Computed values

According to mBEEF, tetragonal SrHfO3 (space group I4/mcm) has a formation enthalpy of -3.68 eV per atom. As measured, SrHfO3 (monoclinic) has a formation enthalpy of -1783.6 kJ/mol (298 K).
According to HSE06 hybrid DFT, Pb2HgZnS4 (space group P3m1) has a formation enthalpy of -0.45 eV per atom.